gas-phase reaction Rh(iPr-amd)(CO)2 + H2 → RhH(CO)2 + HiPr-amd, iPr-amd: N,N'-diisopropylacetamidinato by transition-state theory on ωB97M-V//PBE0-D3(BJ) (remark: not checked against measurements; the saddle lies below the separated products; unsure, as CCSD(T) disagrees; oxidative addition wasn't searched) → log10(k′/s⁻¹), with k′ the pseudo-first-order rate constant at 100 Pa co-reactant and 200 °C -6.0, log10(k′/s⁻¹), with k′ the pseudo-first-order rate constant at 100 Pa co-reactant and 300 °C -4.3, log10(k′/s⁻¹), with k′ the pseudo-first-order rate constant at 100 Pa co-reactant and 400 °C -3.1
HCl-assisted H2O2 oxidation of the Si-Si bond of the Si model cluster SiH2(SiH3)-SiH3 in aqueous solution, 3 further explicit waters, etchant at 1 mol/L, its parts already together, one-step oxidation by r²SCAN-D4/SMD//B3LYP-D4 (remark: this method missed its lab check) → free energy of the pre-reaction complex with respect to the isolated reactants at 25 °C 29.6 kJ mol⁻¹, Gibbs energy of the transition state relative to the separated reactants (2 Si-O bonds form, Si-Si breaks, O-O breaks and H transfer, 25 °C) 90.3 kJ/mol, relative free energy of the product complex (PC) at 25 °C, with the sum of the isolated reactants set to zero -455.7 kJ mol⁻¹
reaction (EtCp)* → cyclo[C(CHCH3)CHCHCHCH]* + H* on Ru/Si-terminated CsCl-type RuSi(110) by RPBE//rev-vdW-DF2 → activation barrier relative to the adsorbed reactant 0.57 eV
an α-In2Se3-type monolayer of In2S3, at -2% biaxial strain, in a form with sixfold metals and the middle anion moved towards a lower metal, on the polar form's lattice by DFT-LDA (remark: not checked against measurements) → relative energy with respect to the polar structure -105.57 meV per 5-atom cell
distorted-rutile NbO2 (space group I4_1/a, #88), H at the O position, on the 16f site with 3 Nb neighbours at a mean 2.04 Å by hybrid DFT (HSE06) (remark: a lower state may be missing; a further charge may be stable; this method missed its lab check) → highest stable defect charge state 1 e, lowest stable defect charge state -1 e
Y-doped wurtzite Al0.75Sc0.25N with Y on 8.33% of cation sites, (0001) film at 0% biaxial strain, one quasi-random Al32Sc12Y4N48 cell, uniform polarization reversal through the layered hexagonal structure by DFT-LDA (remark: not checked against measurements) → polarization reversal barrier 228.8 meV per formula unit, ΔE between final and initial polarization states, E_final − E_initial, with dopants kept on their original sites 13.7 meV per formula unit
Ta(NH2)F3* dissociation to Ta(NH)F3* + H* over ε-TaN(10-11) with N termination by harmonic transition-state theory on optB88-vdW//rev-vdW-DF2 (remark: the same calculation in rev-vdW-DF2 missed its lab check on barriers) → log10 of the forward rate coefficient in s⁻¹ at 200 °C 2.5, log10 of the forward rate coefficient in s⁻¹ at 300 °C 4.3, log10 of the forward rate coefficient in s⁻¹ at 400 °C 5.6, log10 of the reverse reaction rate per site in s⁻¹ at unit coverages and 300 °C -6.4
gaseous Si(CF3)3, name: tris(trifluoromethyl)silicon by ωB97M-V//ωB97X-D3(BJ) → Si(3p) character of the hole left by vertical ionisation 64 %, Si(3s) character of the hole left by vertical ionisation 12 %, F(2p) character of the hole left by vertical ionisation 12 %, C(2p) character of the hole left by vertical ionisation 5 %, fraction of the vertically ionized orbital outside the occupied free-atom shells 5 %, hole-orbital RMS radius (vertical ionisation) 1.6 Å
Si3N4 on Si(111), Si atom (bonded to 4 N at 1.67 to 1.86 Å; 1.7 Å from the defect's centre; 1.5 Å into the amorphous Si3N4 from the interface) at an N dangling bond (backed by two Si) (charge 0; spin moment 1 μB; 0.8 Å into the amorphous Si3N4 from the interface) in a stack by PBEsol ΔSCF on HSE06 geometries (remark: atoms' shifts narrowly missed their lab check; one small model of the interface; not converged with the cell's size; includes a move of the unpaired electrons, which photoemission may not show; the frozen core made Si's shifts 12% too large in test molecules; includes this model's interface dipole) → ΔBE(Si 2p), final-state term, w.r.t. mean line inside defect-free Si 0.81 eV
HCN/Mo5Si3(110) (Si-terminated) by rev-vdW-DF2 (remark: this method missed its lab check) → adsorption energy ΔE_ads (exothermic negative) -1.65 eV, ΔEf (vs. CH4(g), NH3(g), H2(g)) 1.56 eV
MeNH2 adsorbed on α-quartz SiO2(0001) with 9.7 geminal silanols per nm², coverage 0.70 per nm², intact by r²SCAN+rVV10 → Bader net charge on the adsorbed molecule or its fragments 0.11 e, ΔE_vac on adsorption -0.64 eV
S_Cu defect 1.2 Å below the Cu(110) surface, S relaxes off the site by r²SCAN+rVV10 on rescaled rev-vdW-DF2 geometries (remark: the same calculation in rev-vdW-DF2 missed its lab check on pure metals) → ΔE for host + H2S(g) → host with S replacing one Cu + H2(g) + Cu(s) -1.33 eV, E_seg (vs. equivalent site 3.7 Å deep, negative when this site is preferred) -2.10 eV
AlH(CH3)2 adsorbed on Al-terminated θ-CuAl2(001) precovered with 2.2 acac per nm², 1.83 nm² cell, acac: acetylacetonate by rev-vdW-DF2 (remark: the surface itself rearranges; the layer rearranges into a lower form than its reference) → net adsorbate charge (Bader partitioning of the electron density) -0.38 e, change in surface work function after adsorption -0.01 eV, highest harmonic vibrational frequency of the adsorbate 3028 cm^-1
gas-phase reaction Te(iPr)2 → Te(iPr) + iPr by a collision-limit estimate on ωB97M(2)//PBE0-D3(BJ) (remark: not checked against measurements) → log₁₀ of the upper-bound high-pressure-limit rate coefficient in s⁻¹ at 200 °C -3.3, log₁₀ of the upper-bound high-pressure-limit rate coefficient in s⁻¹ at 300 °C 0.8, log₁₀ of the upper-bound high-pressure-limit rate coefficient in s⁻¹ at 400 °C 3.7
amorphous ZrO2 between TiN(001) electrodes, Ti atom (bonded to 5 N at 2.08 to 2.13 Å and 1 O at 2.13 Å; in the electrode's outer plane) in a stack by PBEsol ΔSCF on r²SCAN geometries (remark: atoms' shifts narrowly missed their lab check; one small model of the interface; the stack has a lower, rebuilt form) → Fermi-level-referenced Ti 2p3/2 binding energy (calibrated with one measured line) 455.77 eV, Ti 2p CLS vs. mean BE inside the electrode 0.20 eV, Ti 2p XPS shift (initial-state part, referenced to the average peak position inside the electrode) 0.25 eV, final-state relaxation contribution to the Ti 2p binding-energy shift with respect to the average line inside the electrode -0.05 eV
bilayer of H-WSTe (Te-W-S from the bottom) on MoSe2 midway between AbA BcB and AbA CaC stacking, sites lettered from the bottom, anions in capitals, strained to a common lattice by optB86b-vdW (remark: not checked against measurements) → electrostatic potential difference (vacuum above minus vacuum below) -1255.2 mV
Zn and Zr co-doped wurtzite GaN (8.33% and 8.33% of cation sites, respectively), stress-free, one quasi-random Ga40Zn4Zr4N48 cell by DFT (r2SCAN) (remark: not checked against measurements) → k_t² 3.2 %
Al(CH3CH(CH2)CH3)F2/CoAl(110) (Al/Co-terminated) by r²SCAN+rVV10//rev-vdW-DF2 (remark: the same calculation in rev-vdW-DF2 missed its lab check on binding energies; the slab's lower magnetic state isn't used) → ΔG_ads (harmonic approximation, 200 °C, 10 Pa) -0.67 eV, ΔG_ads (harmonic approximation, 300 °C, 10 Pa) -0.38 eV, ΔG_ads (harmonic approximation, 400 °C, 10 Pa) -0.09 eV
Hf0.5Zr0.5O2 in the tetragonal P42/nmc phase with 6.25% titanium substitution on the cation sublattice, clamped to the polar phase's (001) plane at -3% biaxial strain, in its own lowest orientation, one quasi-random Hf15Zr15Ti2O64 cell by DFT-LDA (remark: not checked against measurements) → mean optical dielectric constant 5.47
wurtzite ZnO (space group P63mc), Li on Zn's site next to a vacancy of O, charge -1 by DFT (r2SCAN) (remark: such values missed their lab check, which had only other elements) → initial-state chemical shift of the Zn 2p binding energy with respect to the defect-free host, averaged over 3 atoms located 2.3 Å from the center of the defect 0.50 eV, initial-state ΔBE(Zn 2p) vs. defect-free crystal (single atom at r = 3.3 Å from defect center) -0.45 eV, initial-state chemical shift of the Zn 2p binding energy with respect to the defect-free host, averaged over 2 atoms located 3.7 Å from the center of the defect -0.44 eV, initial-state chemical shift of the Zn 2p binding energy with respect to the defect-free host, averaged over 2 atoms located 4.0 Å from the center of the defect -0.42 eV
Al2O3, aluminum recoil atom, corundum structure, bonded to 6 O, 190-atom cell at 0 K, kicked along [1 -0.1 -0.9 0.02], 42° from pointing at a bonded neighbour, on a line that passes 0.5 Å from the Al atom 2.8 Å ahead, one trajectory after a recoil of 88.7 eV by r²SCAN molecular dynamics → PKA displacement at t = 406.73 fs 0.15 Å
sinoite (Si2ON2), P at the Si position, with the pure elements as reservoirs by r²SCAN with HSE06 band edges (remark: not checked against measurements) → formation energy with the Fermi level at midgap 3.04 eV, stable charge state q at midgap EF 1 e
one Cl atom replacing one O atom in amorphous In-Ga-Zn oxide (In:Ga:Zn atomic ratio 3:2:1), at an O site originally bonded to Ga at 1.84 Å, In at 2.08 Å, In at 2.11 Å by HISS (remark: a learned potential made the glass; not checked against measurements; one site in one model; the ion has left its site, so it's more like an interstitial near a neutral vacancy) → (-1/+1) CTL below the CBM -0.94 eV
monoclinic ZrO2 (space group P21/c), Ga on Zr's site next to a vacancy of O, charge +1, on the O site with 3 Zr at 2.05 to 2.16 Å, atom: Zr with 6 O at 2.04 to 2.24 Å, 2.2 Å from the defect by r²SCAN ΔSCF (remark: such values missed their lab check, which had only other elements) → Zr 3d core-level binding energy shift from the defect-free crystal 0.36 eV, initial-state contribution to the Zr 3d core-level shift relative to the perfect crystal 0.37 eV, ΔEB(Zr 3d) due to final-state effects (vs. the pristine host) -0.01 eV
first intermediate in the aqueous cleavage of the Si-N bond of Si(OH)3-NHSiH3 (a cluster model of silicon nitride) by water (helped by NH4⁺), 3 further explicit waters, etchant at 1 mol/L, associative path; at this point: adduct by ωB97M-V/SMD//B3LYP-D4 → Wiberg bond order (WBO) of the silicon–nitrogen bond to the leaving group 0.44, partial charge on the central Si from IAO population analysis 1.86 e, IAO charge q(N) of the leaving atom -0.93 e
monoclinic Ga2O3, defect pair of a vacancy on the Ga sublattice and a vacancy on the O sublattice, charge 0, spin 1/2, on the Ga site with 4 O at a mean 1.84 Å and the O site with 3 Ga at a mean 1.91 Å, about Cs symmetry, nucleus: Ga with 4 O at 1.82 to 1.87 Å, 4.29 Å from the atom with the most spin by r²SCAN on HSE06 geometries (remark: the isotropic part lacks core polarization; in a test radical the isotropic part was over 25% off the all-electron value) → ⁶⁹Ga isotropic hyperfine coupling -5.66 MHz, Ga-69 dipolar hyperfine constant A_dip (A∥ = A_iso + 2A_dip) 0.45 MHz
beta-Si3N4, As at the Si position, charge -2, spin 1/2, about C1 symmetry, nucleus: As with 2 N at 1.88 to 1.91 Å, part of the defect and with the most spin by PBEsol on HSE06 geometries (remark: this charge is never the stable one; the sign means little, as η is near 1) → arsenic-75 quadrupolar coupling constant CQ 160 MHz
P_Mo in free-standing monolayer 2H-MoTe2 by rev-vdW-DF2 (remark: a lower bound, as the guest's own compounds aren't counted; not checked against measurements) → formation energy in the neutral charge state in the Mo-rich limit, with P referenced to black P 2.94 eV, formation energy in the neutral charge state in the Te-rich limit, with P referenced to black P 2.41 eV
carbon interstitial at the coincident-site interface joining Al3Sc(111) to the Ta-terminated WC-type TaN(0001) face, one solute atom per 0.87 nm², matched at 1:4 surface cells, rotated by 0°, TaN strained by -1.6% and -1.6% by DFT (PBEsol) (remark: not checked against measurements; an idealized interface, with no sites tried inside the TaN) → segregation energy at the most stable site, relative to an interstitial site in bulk Al3Sc (negative = favourable) -0.72 eV
monoclinic HfO2 (space group P2_1/c, #14), Al at the Hf position, in its lowest form at each charge by DD-r²SCAN (remark: not checked against measurements) → relaxation volume (charge state -1, electron reservoir at the VBM) -3.2 Å3, V_rel (q = -1, EF = CBM) -4.5 Å3, strain derivative of the defect formation energy, dE_f/dε, for biaxial tension in the (001) plane, q = -1, EF at the VBM 158 meV/%, dE_f/dε (uniaxial stress ∥ [100], tensile ε > 0, q = -1, EF = E_VBM) -14 meV/%
K_Ru in a-Ru50Ta50, mean over sites by DFT (r2SCAN) (remark: not checked against measurements; a learned potential made the glass; only 2 sites gave a value) → substitution energy relative to bulk K and bulk Ru 6.08 eV
bimolecular step Ti(N(CH3)2)2Cl2(ad) + AlH2(ad) → Ti(N(CH3)2)2Cl(ad) + AlH2Cl(ad) on the Al-terminated Al3Ti(110) slab by optB88-vdW//rev-vdW-DF2 (remark: the same calculation in rev-vdW-DF2 missed its lab check) → E_act vs. separately adsorbed reactants 0.52 eV